optB86b-vdW on r2SCAN geometries predicts that the Ir_Ti defect in Ti2N (dititanium nitride) [P4_2/mnm] (chemical-potential range limited by precipitation of the pure elements or by vacancies forming spontaneously, without other compounds as competing phases) (remark: not checked against measurements) has a solution energy (Ti-rich, Ir from bulk Ir) of 2.26 eV and a solution energy (N-rich, Ir from bulk Ir) of 0.08 eV.

DFT-r2SCAN predicts that an O atom (bonded to 1 In and 3 Zn; 3.05 Å from the defect) at an O vacancy holding one H (charge +1; as H on metal; the missing O was bonded to 2 Ga and 1 Zn; nearest metals Ga at 1.7 Å, Zn at 2.1 Å, Ga at 2.8 Å, Zn at 2.9 Å and In at 3.4 Å) in amorphous indium gallium zinc oxide with an atomic ratio of In:Ga:Zn = 2:1:2 (remark: such values missed their lab check; a learned potential made the glass; includes a lasting rearrangement of the glass) has a quadrupole coupling C_Q of ¹⁷O of 1.61 MHz and a field-gradient asymmetry η of 0.83.

RPBE//rev-vdW-DF2 gives the reaction SiH4* + Cl* → SiH3* + HCl* on Si-terminated MnP-type RhSi(011) (axes b < a < c) precovered with 8.8 Cl per nm² (in-plane cell area 1.58 nm²) (remark: not checked against measurements) a reaction energy (each species adsorbed separately) of 0.16 eV.

LAK on r2SCAN geometries predicts that an H atom (neighbours Ga at 1.56 Å (which has 4 O), In at 2.09 Å (5 O); nearest O at 2.45 and 2.45 Å) at interstitial H (charge -1; as H on metal; nearest metals Ga at 1.6 Å, In at 2.1 Å, Ga at 3.0 Å, Ga at 3.1 Å and Ga at 3.4 Å) in non-crystalline In-Ga oxide of metal composition In:Ga = 2:1 (remark: such values missed their lab check, which had only other elements; a learned potential made the glass; usually not the lowest form at this charge) has a quadrupole coupling C_Q of ²H of 0.099 MHz and a field-gradient asymmetry η of 0.08.

DFT-r2SCAN predicts that a Ga atom (bonded to 5 O; 3.39 Å from the defect) at interstitial H (charge -1; as H on metal; nearest metals Ga at 1.5 Å, Ga at 2.6 Å, Ga at 2.6 Å, Ga at 2.7 Å and Ga at 3.4 Å) in amorphous form of Ga2O3 (remark: not checked against measurements; a learned potential made the glass; usually not the lowest form at this charge; without the cell's charged background, about 0.2 eV higher per unit of positive charge; with the core hole its sign may differ) has an initial-state Ga 1s binding-energy shift (relative to its element's mean in the defect-free film) of -0.34 eV and an initial-state Ga 1s binding-energy shift (relative to the same atom without the defect) of -0.06 eV.

r2SCAN+rVV10 gives the reaction HI(g) → I(surface) + 1/2 H2(g) on initially bare Ru(0001), after adsorbing 11.9 I per nm² (0.76 nm² cell) (remark: this method missed its lab check; a rebuilt layer, which a real surface needn't reach) a mean reaction energy (from zero up to this coverage) of -1.22 eV.

HSE06 on r2SCAN+rVV10 geometries gives a BaTiO3/BaSnO3 superlattice (perovskite structure, (110) orientation) (alternating layers 2 and 2 cation planes thick, mechanically free) (remark: not checked against measurements) an energy relative to 0.5 perovskite BaTiO3 + 0.5 perovskite BaSnO3 of 1.1 meV per formula unit.

RPBE ΔSCF on r2SCAN+rVV10 geometries gives a C atom (bonded to 3 C, and to Rh of the surface) of intact adsorbed Ru(EtCp)2 on bare (111)-oriented rhodium surface (adsorbate coverage of 1.01 per nm²) (remark: not checked against measurements; partly dissociated, with a bond stretched by over 18%) a core-level C 1s binding-energy shift (relative to C bonded to 3 C and Ru in gaseous Ru(EtCp)2, after adding the adsorbate-free surface's work function) of -0.57 eV.

HSE06 ΔSCF predicts that an In atom (bonded to 4 O at 1.99 to 2.42 Å and 1 N at 2.17 Å; bonded to the added N; 0.5 Å into the amorphous SiO2 from the interface) at an O vacancy with added N (charge -1; at the interface) in a stack of amorphous SiO2 on amorphous InGaZnO4 (remark: atoms' shifts narrowly missed their lab check; one small model of the interface; includes a wider rearrangement of the stack; includes this model's interface dipole) has a core-level In 3d binding-energy shift (relative to the mean line inside the amorphous InGaZnO4 without the defect) of 0.29 eV.

harmonic transition-state theory on RPBE//rev-vdW-DF2 gives the reaction Co(iPr-amd)2* → Co(iPr-amd)* + iPr-amd* on Si-terminated CoSi2(111) precovered with 0.7 iPr-amd per nm² (1.49 nm² cell, iPr-amd: N,N'-diisopropylacetamidinate) (remark: a lower path may have been missed; only an estimate, as no saddle converged; may be too fast, as any rise to the separated fragments isn't counted; may be bound too weakly, as this method favours another spin; the reactant is unbound in this method, so this means little) a log10 of the forward rate constant in s⁻¹ (200 °C) of -0.9, a log10 of the forward rate constant in s⁻¹ (300 °C) of 1.7 and a log10 of the forward rate constant in s⁻¹ (400 °C) of 3.6.

DFT-r2SCAN predicts that a Zn atom (bonded to 3 O and 1 H; to 4 O without the defect; 1.76 Å from the defect) at interstitial H (charge -1; as H on metal; nearest metals Zn at 1.7 Å, Zn at 1.8 Å, Zn at 2.7 Å, Zn at 3.0 Å and Zn at 3.3 Å) in non-crystalline Ga-Zn oxide of metal composition Ga:Zn = 1:2 (remark: such values missed their lab check; a learned potential made the glass; usually not the lowest form at this charge; includes a lasting rearrangement of the glass) has a quadrupole coupling C_Q of ⁶⁷Zn of 13.5 MHz and a field-gradient asymmetry η of 0.34.

DFT-r2SCAN gives missing O atom with N added, near the boundary of amorphous ZrO2 on amorphous Al2O3 (distance from interface 1 into the amorphous Al2O3: 0.1 Å) (remark: one site in one model; includes a wider rearrangement of the stack; a lower structure may be missing; not checked against measurements) a passivation reaction energy (negative if exothermic) exchanging atoms with N2 molecules (Fermi level at mid-gap of amorphous ZrO2) of 0.60 eV and a passivation reaction energy (negative if exothermic) from NH3, releasing 3/2 H2 (Fermi level at mid-gap of amorphous ZrO2) of 1.59 eV.

ωB97M-V/SMD//B3LYP-D4 gives neutral Si–O bond hydrolysis in Si(OSiH3)F2–OSiH3 (SiO2 cluster model) in water (2 additional explicit water molecules, pure water, associative mechanism) (remark: this method missed its lab check) a Gibbs energy of the reactant complex relative to the separated reactants (25 °C) of 26.9 kJ/mol, a Gibbs energy of the first transition state relative to the separated reactants (Si-O forms, 25 °C) of 40.6 kJ/mol, a Gibbs energy of the first intermediate relative to the separated reactants (adduct, 25 °C) of 24.2 kJ/mol, a Gibbs energy of the second transition state relative to the separated reactants (H transfer, 25 °C) of 59.1 kJ/mol, a Gibbs energy of the second intermediate relative to the separated reactants (adduct, 25 °C) of 38.2 kJ/mol and a Gibbs energy of the third intermediate relative to the separated reactants (adduct, 25 °C) of 45.8 kJ/mol.

DFT-PBEsol gives the band of the bend of OH bonded to Ge (the lower in wavenumber of 2 such; one mode per cell) at the reacting site after the step Ge-O-H* + Hf(NMe2)4 → Ge-O-Hf(NMe2)3* + HNMe2 (earlier: GeCl4 binds at O-H and loses Cl as HCl, then H2O replaces the grafted group's Cl with OH, releasing HCl (three times)) on α-cristobalite SiO2(101) with a single-silanol density of 4.9 nm⁻² (in-plane cell area of 1.6 nm²) (remark: not checked against measurements; the product may have lower forms; rough, from few k-points) an infrared intensity (per cell, summed over both in-plane directions) of 88 km/mol.

DFT-PBEsol gives the O_Se–N_Se complex in 2H-tungsten diselenide (2H polytype, at the measured lattice, charge -1, C3v symmetry, local vibrational mode: the highest of 5, shared by the defect's N and O) a harmonic wavenumber of 699 cm-1.

HISS predicts that an O vacancy holding one H in amorphous In-Al-Zn oxide (In:Al:Zn = 3:1:2) (mean over sites) (remark: a learned potential made the glass; not checked against measurements; leaves out levels buried in the valence band, so may be too shallow; some of its traps are shallow in r2SCAN, and may ionise in a larger cell) has a filled Kohn-Sham defect level relative to the conduction band minimum (charge -1) of -1.27 eV.

r2SCAN+rVV10 predicts that a vacuum-separated Hf0.5Zr0.5O2 (100) slab containing 8 cation planes and constructed from the tetragonal structure (space group P42/nmc) (indexing cell: 3.6 × 3.6 × 5.2 Å, cation order: alternating Hf/Zr planes, HF coverage: 1 per 37 Å² cell on each face) (remark: not checked against measurements; it may have no barrier to the lower form; sensitive to the arrangement of H; only metastable; the k-mesh can miss a band edge) has an ionisation energy (mean of both faces) of 7.54 eV, an electron affinity (mean of both faces) of 2.92 eV and a calculated band gap (counting any surface states) of 4.62 eV.

optB88-vdW//rev-vdW-DF2 gives Al(iPr-amd)(C2H5)2* → Al(C2H5)2* + iPr-amd* on the Al-terminated NiAl(100) surface (iPr-amd: N,N'-diisopropylacetamidinate) (remark: the same calculation in rev-vdW-DF2 missed its lab check) an energy of the transition state relative to the gas-phase reactant of -1.84 eV.

PBEsol ΔSCF on r2SCAN+rVV10 geometries gives a Hf atom (bonded to 4 N, and to O and N of the surface) of intact adsorbed Hf(NMe2)4 on aminated monoclinic HfO2(001) (bridging NH2: 3.8 nm⁻², bridging OH: 3.8 nm⁻²) (adsorbate coverage of 0.95 per nm²) (remark: not checked against measurements; the surface is metastable, as it has a lower form; at best metastable, as a reacted form is lower; less sure for a transition metal in a compound) a core-level Hf 4f7/2 binding-energy shift (relative to Hf bonded to 4 N in gaseous Hf(NMe2)4) of -0.35 eV.

a collision-limit estimate on r2SCAN-D4//PBE0-D3(BJ) gives the gas-phase reaction TiCp(OMe)3 → Ti(OMe)3 + Cp (remark: not checked against measurements) a log10 of an upper bound on the high-pressure rate constant in s⁻¹ (200 °C) of -12.2, a log10 of an upper bound on the high-pressure rate constant in s⁻¹ (300 °C) of -6.4 and a log10 of an upper bound on the high-pressure rate constant in s⁻¹ (400 °C) of -2.3.

r2SCAN+rVV10 predicts that the etch step (*Ge)(*GeH)2Ge• + COF2(g) → (*Ge)(*GeH)2GeF + COF(g) (the dangling bond taking F from COF2) on slab of Ge(110) whose top-layer atoms are each capped with one H (simulation cell of 1.36 nm²) (remark: its k-points omit Γ, so the gap may be too wide) has a lowest unoccupied level of the slab (after the step, with any gaseous product gone, relative to vacuum) of -3.05 eV.

optB88-vdW on rev-vdW-DF2 geometries predicts that an ordered monolayer of the phosphonic acid C10H6F17O3P (R-PO(OH)2 → RPO3* + H2, R = 1H,1H,2H,2H-perfluorodecyl) on bare (0001)-oriented cobalt surface (3.81 × 10¹⁴ molecules/cm², 2 per cell) (remark: not checked against measurements) has a reaction energy per molecule (from the uncoated surface and the gas, negative if favourable) of -2.63 eV.

r2SCAN molecular dynamics predicts that one impact of a neutral 35 eV Ar atom on a-Al2O3 with F (reconstructed) (target at 0 K, bombarded at normal incidence, line of incidence 1.32 Å from F (0.7 Å above the surface) and 1.45 Å from Al (0.5 Å deep), depth zero at the highest host atom, negative on the vacuum side) (remark: one trajectory, not a mean; a learned potential made the glass) has a kinetic energy of the slab (at 205.7 fs) of 12.39 eV.

DFT-HSE06 gives the F_i–Se_Si complex in Si (silicon) (charge 0, spin 1/2, about Cs symmetry, nucleus: F with 1 Si at 1.62 Å, part of the defect, 3.13 Å from the atom with the most spin) (remark: probably depends on the cell's size; sensitive to the k-mesh; in a test radical the isotropic part was over 25% off the all-electron value) a principal ¹⁹F hyperfine value (smallest in size) of 15.8 MHz, a principal ¹⁹F hyperfine value (middle in size) of 16.0 MHz, a principal ¹⁹F hyperfine value (largest in size) of 28.2 MHz and a core-polarization part of the isotropic ¹⁹F hyperfine coupling of -1.44 MHz.